First-principles data

rhombohedral LiScZr2O6 (R3)
functional: vdW-DF
V/N: 12.5 Å³ per atom